We ran PET-OMat-S (machine-learned potential) on AuNi₃Sn₃ (Cm) and found that its mean atomic volume is 17.7 Å3/atom.

When NbW₇ (P4/mmm) is calculated with HISS+SOC, the mean atomic volume is 16.0 Å3/atom.